First-principles data

## methylated amorphous SiO2 with 2.8 Si-CH3/nm² and 1.4 OH/nm² (model of SiOCH), reaction [C4H9O3P]H* + MoO2Cl2 → [C4H9O3P]MoO2Cl* + HCl at a full inhibitor layer of butylphosphonic acid (bound by BuPO3H2 + OH* → PC4H10O3* + H2O; 0.7 per nm²), slab cell with a surface area of 1.45 nm²
r²SCAN+rVV10 results
remark: not checked against measurements; one patch of a glass that a learned potential made; the slab may have a lower form
overall energy change of reaction from isolated reactants to isolated products: -0.11 eV

## dissociation of adsorbed CH2NH into adsorbed CH2 and NH on the Al-terminated Al3Ta(110) surface
RPBE//rev-vdW-DF2 results
remark: not checked against measurements
reaction energy for separately adsorbed reactants and products: -0.92 eV

## gas-phase reaction GaH2(SiH3) → GaH(SiH3) + H
CCSD(T)//PBE0-D3(BJ) results
remark: not checked against measurements
bond-breaking enthalpy at 298 K: 331.0 kJ/mol

## a-InGaZnO4 obtained at a quenching rate of 3 K ps⁻¹, Zn atom (bonded to 4 O at 1.97 to 2.02 Å), pristine, quenched model 4
LAK on r²SCAN geometries results
remark: such values missed their lab check; a learned potential made the glass
⁶⁷Zn NMR quadrupolar coupling parameter C_Q: 25.2 MHz

## (Y, F)-codoped ZrO2 in the antipolar Pbca structure (6.25% cation and 3.12% anion substitution, respectively), σ = 0, single SQS configuration, Zr30Y2O62F2
r²SCAN+rVV10 results
effective coordination number (ECN) of F: 3.0
mean F bond length: 2.225 angstrom

## AB-type thermal ALD of Ir on Ir(111) (A = Ir(EtCp)(CO)2, B = HCHO), doses: 10 Pa for 2 s then 100 Pa for 10 s, with 5 s purges
a mean-field microkinetic model on optB88-vdW//rev-vdW-DF2 (worse than guessing on published processes) results
remark: this model missed its lab check; the precursor already loosens a ligand as it lands; the model has no sink for the precursor's carbon, so any that stays limits growth; no growth of Ir, with solid C favoured; that may be false, as this functional puts deposition too far uphill; a gap in growth may be false, as a full layer can jam in the model
net number of Ir atoms deposited per unit area per cycle at 400 °C: 0.0078 atoms/nm²

## gaseous MoO2ClBr, name: bromochlorodioxomolybdenum
binary-encounter-Bethe (BEB) theory on Hartree-Fock orbitals with an ωB97M-V threshold results
remark: not checked against measurements; Hartree-Fock's electronic state may differ from DFT's
maximum total ionisation cross section by electron impact: 12.2 Å²
E(σ_max) for electron-impact ionization: 81 eV

## reaction 1/3 [MoF5]3(g) + 5 HCOOH(g) → Mo(s) + 5 CO2(g) + 5/2 H2(g) + 5 HF(g)
RPBE//rev-vdW-DF2 results
remark: this method missed its lab check, putting depositions too far uphill
reaction energy without zero-point or thermal corrections: 0.48 eV
Δ_rG at 200 °C, p_i = 1 bar for every gas: -4.39 eV
Δ_rG at 300 °C, p_i = 1 bar for every gas: -5.26 eV
Δ_rG at 400 °C, p_i = 1 bar for every gas: -6.14 eV